PET-OMat-S (machine-learned potential) run on Sc2SeS (space group R-3m) finished: ΔEf = -1.75 eV atom⁻¹
vdW-DF3-opt2 run on B3 Mo1 (space group R-3m) finished: ΔEf = -0.32 eV atom⁻¹
PBEsol run on In2 Mn1 (space group P4/mmm) finished: ΔEf = 0.12 eV atom⁻¹
PET-OMat-S (machine-learned potential) run on GeTa3C3Sn (space group Amm2) finished: ΔEf = 0.37 eV atom⁻¹